AuIn$_2$Sn$_2$ (space group I4mm) / PET-OMAD-S (machine-learned potential) / volume: 23.8 Å³/atom